First-principles data

crystal  symmetry  system  functional  remark  result
Ti2PtAuIn2  P-6m2  -  BEEF-vdW  -  density of states N(E) averaged over approximately EF ± 0.2 eV 0.896 states/eV per atom
triclinic GaPTe2Se2  P1, No. 1  -  DFT (r2SCAN)  -  static dielectric constant 11.7
tetragonal scandium phosphide Sc2P  P4/nmm, No. 129  -  r2SCAN+rVV10  -  E_f -1.18 eV per atom
cubic CdSiF6  Fm-3m, No. 225  under 16 GPa  DFT (r2SCAN)  doubtful: two programs disagree under PBEsol; without LO-TO splitting  maximum zone-center phonon frequency (no LO-TO splitting) 852 1/cm
Zn8Se5Te3  P3m1  -  DFT-PBEsol  -  volume 24.4 Å³ per atom
Zr2Al  I4/mcm  -  DFT (r2SCAN)  -  lowest optical phonon frequency at Γ (imaginary shown as negative) 102.9 1/cm
monoclinic lanthanum aluminum telluride LaAlTe2  Pm, No. 6  uniaxial strain ∥ [001]: -3.6%, transverse dimensions constant  GW (G0W0@r2SCAN)  -  calculated band gap 0.68 eV
monoclinic Li3BrICl  Cc, No. 9  (100) biaxial strain, ε = +0.75%  hybrid DFT (HSE06)  -  calculated band gap 5.47 eV
tetragonal LiBSe2  I-42d, No. 122  -  SOGGA11  -  static dielectric constant 8.0
monoclinic hafnium aluminum nitride Hf2AlN  C2/m, No. 12  -  hybrid DFT (HSE06)  -  density of states N(E) averaged over approximately EF ± 0.4 eV 0.294 states/eV per atom
rhombohedral lanthanum indium iron oxide La2InFeO6  R-3, No. 148  -  PBEsol+SOC  not the ground state; doubtful  me* 4.38 m_e
Cs2Ag2Cd2Te3Se  C2  -  DFT-PBEsol  without LO-TO splitting  maximum zone-center phonon frequency (no LO-TO splitting) 158 1/cm
GaAl2BN4  I-4  -3% biaxial strain in the (001) plane  HSE06+BSE  -  index of refraction at 589 nm (excitons included) 2.273
BaCdIn3  I-4m2  -  DFT-PBEsol  -  volume 28.3 Å³ per atom
HfNiCu  I4mm  -  DFT (r2SCAN)  -  lowest optical phonon frequency at Γ (imaginary shown as negative) 168.4 1/cm
orthorhombic rubidium copper hafnium sulfide Rb2Cu2HfS4  C222, No. 21  uniaxially strained by -1.5% along [001]  LDA+U  -  E(ε) − E(0) 1.248 meV atom⁻¹; stress along the uniaxial loading direction (positive for tension) -1.190 GPa
rhombohedral lead tin oxide PbSnO3  R-3, No. 148  -  MACE-MPA-0 (machine-learned potential)  doubtful: it relaxed to a cell whose proportions differ from the given one's by over 8%  E_f -1.61 eV per atom
orthorhombic calcium tin telluride Ca2SnTe3  Immm, No. 71  uniaxially strained by +1% along [010]  WC  -  calculated band gap 1.15 eV
rhombohedral ordered Sn0.4Si0.4Ge0.2  R3m, No. 160  uniaxial strain ∥ [0001]: -2.4%, transverse dimensions constant  DFT (r2SCAN)  -  lowest optical phonon frequency at Γ (imaginary shown as negative) 37.37 1/cm
tetragonal ordered KNa0.5Li0.5Se  P-4m2, No. 115  -  DFT-PBEsol  without LO-TO splitting  maximum zone-center phonon frequency (no LO-TO splitting) 287 1/cm
Sn3ZnSeTe3  Amm2  -  DFT (r2SCAN)  -  E_f -0.31 eV per atom
tetragonal Rb2MnCl5Br  I4mm, No. 107  -  hybrid DFT (HSE06)  -  E_f -1.49 eV per atom
tetragonal CdGe4Te5  I4/mmm, No. 139  -  PET-OMat-S (machine-learned potential)  -  volume 27.5 Å³ per atom
monoclinic CsLiZrBr4Cl2  C2, No. 5  -  DFT-PBEsol  -  lowest optical phonon frequency at Γ (imaginary shown as negative) 23.81 1/cm; orientationally averaged electronic relative permittivity εr,∞ 3.071; directionally averaged long-wavelength refractive index 1.753
hexagonal intermetallic HfZrAl  P6_3/mmc, No. 194  -  BEEF-vdW  -  density of states N(E) averaged over approximately EF ± 0.2 eV 0.930 states/eV per atom
orthorhombic ordered InP0.25As0.25Sb0.5  Pmm2, No. 25  (001) biaxial strain, ε = +0.5%  DFT-PBEsol  -  E(ε) − E(0) 0.317 meV atom⁻¹; mean in-plane stress (negative in compression) 0.331 GPa
Cs3RbS2  P-4m2  at 0.5 GPa  DFT (LDA)  -  lowest optical phonon frequency at Γ (imaginary shown as negative) 42.20 1/cm
Sr2ZrPbO6  R3  -  WC  doubtful: it includes the strain energy of another functional's geometry  E_f -2.59 eV per atom
tetragonal intermetallic Ir2ZnAl  P4/mmm, No. 123  -  vdW-DF3-opt2  without LO-TO splitting  maximum zone-center phonon frequency (no LO-TO splitting) 364 1/cm
VPdS2  P-6m2  -  hybrid DFT (HSE06)  -  E_f -0.87 eV per atom
tetragonal copper nickel aluminum phosphide CuNi4AlP  P4/mmm, No. 123  -  SevenNet-0 (machine-learned potential)  -  lowest optical phonon frequency at Γ (imaginary shown as negative) 99.39 1/cm
trigonal NbReSe2Te2  P3m1, No. 156  -  r2SCAN+rVV10  -  electron spin polarization in an energy window around EF -12.05 %